{"compound": "TaNi2Ga", "space_group": "P4/mmm", "method": "HISS", "DOS within ~0.2 eV of EF [states/eV per atom]": 0.495, "average electron speed at the Fermi level [10⁵ m/s]": 5.973}
{"compound": "BaSrZn2Ge2", "space_group": "P-3m1", "method": "PBEsol", "DOS within ~0.2 eV of EF [states/eV per atom]": 0.245, "G_VRH [GPa]": 34.34, "Hill-averaged Young's modulus [GPa]": 83.36, "elastic constant C11 [GPa]": 110.6, "elastic constant C12 [GPa]": 22.48, "elastic constant C13 [GPa]": 29.81}
{"compound": "Ag2AsS3", "space_group": "Imm2", "system": "-4.5% (100) biaxial strain, out-of-plane dimension fixed", "method": "r2SCAN", "remark": "doubtful: the average over energy may be far from the value at the Fermi level itself, and can even change the other way", "DOS within ~0.2 eV of EF [states/eV per atom]": 0.539}
{"compound": "HfRu4Pt", "space_group": "F-43m", "system": "with the lattice vectors of HfCo4Pt", "method": "r2SCAN", "DOS within ~0.2 eV of EF [states/eV per atom]": 1.109}
{"compound": "Ru3Zn", "space_group": "P-6m2", "system": "+1% biaxial strain in the (10-10) plane", "method": "r2SCAN", "DOS within ~0.2 eV of EF [states/eV per atom]": 0.567, "average electron speed at the Fermi level [10⁵ m/s]": 5.155, "elastic strain energy [meV atom⁻¹]": 4.330, "mean in-plane normal stress in the tension-positive convention [GPa]": 4.970}
{"compound": "Ti2RuSi2", "space_group": "Immm", "system": "+0.8% (001) biaxial strain", "method": "r2SCAN+SOC", "DOS within ~0.2 eV of EF [states/eV per atom]": 0.645, "elastic strain energy [meV atom⁻¹]": 2.668, "mean in-plane normal stress in the tension-positive convention [GPa]": 3.568}
{"compound": "Fe5Ga", "space_group": "Cmmm", "system": "+1.6% (001) biaxial strain, out-of-plane dimension fixed", "method": "WC", "DOS within ~0.2 eV of EF [states/eV per atom]": 0.832, "degree of spin polarisation around EF [%]": -22.58, "highest spin magnetic moment among all atomic sites [μB]": 2.397}
{"compound": "IrCuAl6", "space_group": "P4/mmm", "method": "OFR2", "DOS within ~0.2 eV of EF [states/eV per atom]": 0.367}
{"compound": "Ti3TeSe5", "space_group": "P31m", "method": "rev-vdW-DF2", "DOS within ~0.2 eV of EF [states/eV per atom]": 0.368}
{"compound": "A15 Cr3Pt", "system": "at a pressure of 1.5 GPa", "method": "r2SCAN+SOC", "DOS within ~0.2 eV of EF [states/eV per atom]": 1.412}
{"compound": "SnGe", "space_group": "P-6m2", "system": "uniaxial strain ∥ [0001]: -3%, transverse dimensions constant", "method": "r2SCAN", "DOS within ~0.2 eV of EF [states/eV per atom]": 0.034, "elastic strain energy [meV atom⁻¹]": 11.29, "σ (uniaxial, tension positive) [GPa]": -4.097}
{"compound": "CaCu2In", "space_group": "Fm-3m", "method": "HSE06", "DOS within ~0.2 eV of EF [states/eV per atom]": 0.392, "average electron speed at the Fermi level [10⁵ m/s]": 8.557}
{"compound": "potassium", "space_group": "Im-3m", "method": "HSE06", "DOS within ~0.2 eV of EF [states/eV per atom]": 0.654, "average electron speed at the Fermi level [10⁵ m/s]": 9.642}
{"compound": "Sc4As3S", "space_group": "Cmmm", "method": "PBEsol", "DOS within ~0.2 eV of EF [states/eV per atom]": 0.234}
{"compound": "Ca2PdCuN2", "space_group": "Pmmm", "method": "PBEsol+SOC", "DOS within ~0.2 eV of EF [states/eV per atom]": 0.387}
{"compound": "Ta2Co", "space_group": "I4/mcm", "system": "-1% (110) biaxial strain", "method": "vdW-DF-cx", "remark": "doubtful: the average over energy may be far from the value at the Fermi level itself, and can even change the other way", "DOS within ~0.2 eV of EF [states/eV per atom]": 0.837}
{"compound": "In3AlN3P", "space_group": "P3m1", "method": "PBEsol", "DOS within ~0.2 eV of EF [states/eV per atom]": 0.096}
{"compound": "In2Te", "space_group": "P-3m1", "method": "r2SCAN", "DOS within ~0.2 eV of EF [states/eV per atom]": 0.297, "average electron speed at the Fermi level [10⁵ m/s]": 8.196}
{"compound": "CsKTl2Pb2", "space_group": "P4mm", "method": "HSE06", "remark": "doubtful", "DOS within ~0.2 eV of EF [states/eV per atom]": 0.200}
{"compound": "TiMo2Pt", "space_group": "P42/mmc", "method": "AM05", "DOS within ~0.2 eV of EF [states/eV per atom]": 1.263}
{"compound": "BaPdNiSi", "space_group": "R3m", "method": "r2SCAN", "DOS within ~0.2 eV of EF [states/eV per atom]": 0.620, "average electron speed at the Fermi level [10⁵ m/s]": 5.187, "direction-averaged Drude plasma frequency [eV]": 5.446, "basal-plane Drude plasma energy ħω_p [eV]": 6.537, "free-carrier plasma energy in the c direction [eV]": 1.879, "direction-averaged ρλ [10⁻¹⁶ Ω m²]": 11.31}
{"compound": "Ir2CuTa", "space_group": "Fm-3m", "method": "PBEsol", "DOS within ~0.2 eV of EF [states/eV per atom]": 0.202, "average electron speed at the Fermi level [10⁵ m/s]": 4.211, "G_VRH [GPa]": 61.27, "Hill-averaged Young's modulus [GPa]": 171.6, "elastic constant C11 [GPa]": 298.9, "elastic constant C12 [GPa]": 281.4}
{"compound": "Sc4PSe3", "space_group": "Pm-3m", "system": "+1% (111) biaxial strain", "method": "WC", "remark": "doubtful", "DOS within ~0.2 eV of EF [states/eV per atom]": 0.478}
{"compound": "Ta3Sc2Zn", "space_group": "P4/mmm", "method": "LDA", "DOS within ~0.2 eV of EF [states/eV per atom]": 0.957}
{"compound": "Cu2STe", "space_group": "R3m", "method": "HSE06", "remark": "doubtful: it relaxed to a cell whose proportions differ from the given one's by over 8%", "DOS within ~0.2 eV of EF [states/eV per atom]": 0.500, "average electron speed at the Fermi level [10⁵ m/s]": 6.612}
{"compound": "SrAlF6", "space_group": "Fm-3m", "system": "+3.6% (001) biaxial strain, out-of-plane dimension fixed", "method": "OFR2", "DOS within ~0.2 eV of EF [states/eV per atom]": 1.745, "elastic strain energy [meV atom⁻¹]": 18.05, "mean in-plane normal stress in the tension-positive convention [GPa]": 4.091}
{"compound": "BaCrF6", "space_group": "R-3m", "system": "+1% (0001) biaxial strain", "method": "r2SCAN+rVV10", "remark": "doubtful: the run may have ended in a false, metastable or unconverged electronic or spin state", "DOS within ~0.2 eV of EF [states/eV per atom]": 0.635, "degree of spin polarisation around EF [%]": 100}
{"compound": "Zr3In2Ga", "space_group": "P4/mmm", "method": "LDA+SOC", "DOS within ~0.2 eV of EF [states/eV per atom]": 0.751}
{"compound": "PtAg5", "space_group": "P4/mmm", "method": "rSCAN", "DOS within ~0.2 eV of EF [states/eV per atom]": 0.310}
{"compound": "Sc2SbSe", "space_group": "R3m", "system": "with the lattice vectors of Sc2SbTe", "method": "r2SCAN", "DOS within ~0.2 eV of EF [states/eV per atom]": 0.753, "average electron speed at the Fermi level [10⁵ m/s]": 2.529, "direction-averaged Drude plasma frequency [eV]": 2.620, "basal-plane Drude plasma energy ħω_p [eV]": 2.959, "free-carrier plasma energy in the c direction [eV]": 1.755, "direction-averaged ρλ [10⁻¹⁶ Ω m²]": 20.21}
{"compound": "Ti2Cu", "space_group": "P21/m", "method": "optB86b-vdW", "DOS within ~0.2 eV of EF [states/eV per atom]": 1.142}
{"compound": "V4SiSnC2", "space_group": "P-6m2", "system": "with the lattice vectors of V4GaSnC2", "method": "HSE06", "DOS within ~0.2 eV of EF [states/eV per atom]": 0.481}